- Nb₆MoRu in Pmmm: MACE-MPA-0 (machine-learned potential) volume 17.3 Å³ per atom
- Ge₂S₃H₂ in R-3, (0001) plane strained biaxially by +0.75%: r²SCAN+D3(BJ) volume 20.5 Å³ per atom